Rh (fcc) sigma-9 (221)[1-10] symmetric tilt boundary containing Si, substitutional at a Rh site 0.6 Å from the GB plane, one solute per 0.87 nm² by DFT-r2SCAN (remark: this method missed its lab check) => energy change on moving the solute from a substitutional site in bulk Rh to the segregation site -0.55 eV